* WTe₂, 2D sheet, with -0.75% equibiaxial strain applied in the sheet plane: PBE electron affinity 3.45 eV